When a sheet of C (+1% biaxial strain in its plane) is calculated with HSE06, the calculated band gap E_g is 0.00 eV.